Simulation summary

HfO2 [Pca21, #29], C substitutional on O (C_O), on O bonded to 4 Hf at 2.18 Å on average, magnetization 0 μB per cell at charge +4 and 1 μB per cell at charge +3, not the lowest-energy form at charge +3 | HSE06 (remark: it has rearranged away from the named sites; from an extrapolated curve; such barriers missed their lab check, and real ones can be far lower) | classical capture barrier from the configuration-coordinate curves (electron capture at charge +4): 0.04 eV | Marcus capture barrier (electron capture at charge +4): 0.02 eV | Marcus capture barrier (hole capture at charge +3): 1.69 eV
zircon (ZrSiO4), Zr-site vacancy (V_Zr), spin magnetic moments of 1 and 0 μB in charge states -1 and -2, respectively | HSE06 (remark: one charge is never the lowest (negative U); the carrier changes its orbital on the way; from an extrapolated curve; such barriers missed their lab check, and real ones can be far lower) | classical capture barrier from the configuration-coordinate curves (hole capture at charge -2): 0.02 eV
zinc-blende CdTe [F-43m], Os on Cd's site, net spin 2 μB at charge 0 and 3 μB at charge -1 | HISS (remark: the spin is unsure; a lower electronic state was found; from an extrapolated curve; such barriers missed their lab check, and real ones can be far lower) | classical capture barrier from the configuration-coordinate curves (hole capture at charge -1): 1.86 eV
low quartz (SiO2), As substitutional on Si next to a C substitutional on O (As_Si–C_O), total magnetization (μB): 0 for q = -1, 1 for q = -2, metastable minimum for q = -1 | HISS (remark: it has rearranged away from the named sites; one charge is never the lowest (negative U); the pair isn't bound at some charges; such barriers missed their lab check, and real ones can be far lower) | classical capture barrier from the configuration-coordinate curves (electron capture at charge -1): 0.40 eV
monoclinic ZrO2, Pt substitutional on Zr (Pt_Zr), total magnetization (μB): 1 for q = -1, 0 for q = -2, metastable minimum for q = -2 | HISS (remark: one charge is never the lowest (negative U); such barriers missed their lab check, and real ones can be far lower) | classical capture barrier from the configuration-coordinate curves (electron capture at charge -1): 0.04 eV | Marcus capture barrier (electron capture at charge -1): 0.03 eV
zinc-blende SiC, Ag substitutional on Si (Ag_Si), spin magnetic moments of 3 and 2 μB in charge states 0 and -1, respectively | HSE06 (remark: the spin is unsure; from an extrapolated curve; such barriers missed their lab check, and real ones can be far lower) | classical capture barrier from the configuration-coordinate curves (electron capture at charge 0): 0.13 eV
c-In2O3, F substitutional on O next to an In-site vacancy (F_O–V_In), 6-fold O-coordinated In site, mean distance 2.19 Å, total magnetic moment 1 μB for q = -1 and 0 μB for q = -2 | HISS (remark: one charge is never the lowest (negative U); such barriers missed their lab check, and real ones can be far lower) | classical capture barrier from the configuration-coordinate curves (electron capture at charge -1): 0.00 eV | Marcus capture barrier (electron capture at charge -1): 0.00 eV
wurtzite GaN, Li substitutional on Ga next to a Mg substitutional on Ga (Li_Ga–Mg_Ga), spin magnetic moments of 1 and 0 μB in charge states -2 and -3, respectively | DD-r²SCAN (remark: the pair isn't bound at some charges; from an extrapolated curve; such barriers missed their lab check, and real ones can be far lower) | classical capture barrier from the configuration-coordinate curves (hole capture at charge -3): 1.23 eV
α-Al2O3 [R-3c, #167], Zn substitutional on Al next to interstitial H (Zn_Al–H_i), total magnetization (μB): 0 for q = 0, 1 for q = -1, metastable minimum for q = 0 | HSE06 (remark: one charge is never the lowest (negative U); one vibration describes it poorly; from an extrapolated curve; such barriers missed their lab check, and real ones can be far lower) | classical capture barrier from the configuration-coordinate curves (electron capture at charge 0): 0.52 eV | Marcus capture barrier (electron capture at charge 0): 0.29 eV
HfZrO4 [Pc, #7], Ga substitutional on Hf next to an O-site vacancy (Ga_Hf–V_O), 2Hf+1Zr-coordinated O site (mean 2.11 Å), net spin polarization 1 μB in the -2 charge state and 0 μB in the -3 charge state | HISS (remark: it has rearranged away from the named sites; such barriers missed their lab check, and real ones can be far lower) | classical capture barrier from the configuration-coordinate curves (electron capture at charge -2): 0.03 eV | Marcus capture barrier (electron capture at charge -2): 0.03 eV
diamond cubic Si [Fd-3m, #227], substitutional Ge next to a Si interstitial (Ge_Si–Si_i), total magnetization (μB): 1 for q = +1, 0 for q = 0, metastable minimum for q = 0 | DD-r²SCAN (remark: one charge is never the lowest (negative U); it has rearranged away from the named sites; one vibration describes it poorly; from an extrapolated curve; such barriers missed their lab check, and real ones can be far lower) | classical capture barrier from the configuration-coordinate curves (electron capture at charge +1): 0.19 eV | classical capture barrier from the configuration-coordinate curves (hole capture at charge 0): 0.04 eV
CuAu-I ordered InGaAs2 [P-4m2], Rh on Ga's site, net spin 1 μB at charge +1 and 2 μB at charge 0 | HSE06 (remark: the spin is unsure; from an extrapolated curve; such barriers missed their lab check, and real ones can be far lower) | classical capture barrier from the configuration-coordinate curves (hole capture at charge 0): 0.02 eV
InGaZnO4 [P2/m, #10], Si substitutional on Ga next to antisite Zn on the Ga sublattice (Si_Ga–Zn_Ga), cation-ordered cell, M = 1 μB at charge +1, M = 0 μB at charge 0 | r²SCAN (remark: one charge would lose its carrier to a band; such barriers missed their lab check, and real ones can be far lower) | classical capture barrier from the configuration-coordinate curves (electron capture at charge +1): 1.04 eV
β-Si3N4 [P63/m], Ti on Si's site next to a vacancy of N, on the N site with 3 Si neighbours at a mean 1.73 Å, net spin 0 μB at charge -1 and 1 μB at charge -2, in a metastable form at charge -2 | HISS (remark: such barriers missed their lab check, and real ones can be far lower) | classical capture barrier from the configuration-coordinate curves (electron capture at charge -1): 0.76 eV | Marcus capture barrier (electron capture at charge -1): 0.76 eV
zinc-blende GaP, Ni substitutional on Ga (Ni_Ga), spin magnetic moments of 3 and 2 μB in charge states 0 and -1, respectively | r²SCAN (remark: from an extrapolated curve; such barriers missed their lab check, and real ones can be far lower) | classical capture barrier from the configuration-coordinate curves (electron capture at charge 0): 2.35 eV | classical capture barrier from the configuration-coordinate curves (hole capture at charge -1): 0.21 eV
wurtzite ZnO [P63mc, #186], Mo substitutional on Zn (Mo_Zn), spin magnetic moments of 1 and 2 μB in charge states +3 and +2, respectively | r²SCAN (remark: from an extrapolated curve; such barriers missed their lab check, and real ones can be far lower) | classical capture barrier from the configuration-coordinate curves (electron capture at charge +3): 0.00 eV | Marcus capture barrier (electron capture at charge +3): 0.00 eV | Marcus capture barrier (hole capture at charge +2): 0.08 eV
rutile SnO2 [P42/mnm, #136], C substitutional on O (C_O), total magnetization (μB): 0 for q = +4, 1 for q = +3, metastable minimum for q = +3 | HISS (remark: it has rearranged away from the named sites; one charge is never the lowest (negative U); the same atoms are lower as another defect; an unsure charge correction; such barriers missed their lab check, and real ones can be far lower) | classical capture barrier from the configuration-coordinate curves (hole capture at charge +3): 0.84 eV
zinc-blende InP [F-43m], P on In's site, net spin 0 μB at charge +2 and 1 μB at charge +1 | HSE06 (remark: from an extrapolated curve; such barriers missed their lab check, and real ones can be far lower) | classical capture barrier from the configuration-coordinate curves (electron capture at charge +2): 0.02 eV
anatase TiO2 [I41/amd], N on O's site, net spin 2 μB at charge +3 and 1 μB at charge +2, in a metastable form at charge +2 | HSE06 (remark: one charge is never the lowest (negative U); from an extrapolated curve; such barriers missed their lab check, and real ones can be far lower) | classical capture barrier from the configuration-coordinate curves (electron capture at charge +3): 0.01 eV
w-AlN, Re substitutional on Al (Re_Al), spin magnetic moments of 1 and 0 μB in charge states +1 and 0, respectively | HISS (remark: the carrier changes its orbital on the way; such barriers missed their lab check, and real ones can be far lower) | classical capture barrier from the configuration-coordinate curves (electron capture at charge +1): 1.86 eV | Marcus capture barrier (electron capture at charge +1): 1.53 eV
rhombohedral AlLaO3 [R-3c], Bi at the Al position, μ_tot(q = +2) = 0 μB, μ_tot(q = +1) = 1 μB | r²SCAN (remark: one charge is never the lowest (negative U); from an extrapolated curve; such barriers missed their lab check, and real ones can be far lower) | classical capture barrier from the configuration-coordinate curves (electron capture at charge +2): 0.11 eV
zinc-blende GaAs, S substitutional on As next to an As-site vacancy (S_As–V_As), spin magnetic moments of 1 and 0 μB in charge states +1 and 0, respectively | HSE06 (remark: one charge is never the lowest (negative U); one vibration describes it poorly; such barriers missed their lab check, and real ones can be far lower) | classical capture barrier from the configuration-coordinate curves (hole capture at charge 0): 0.02 eV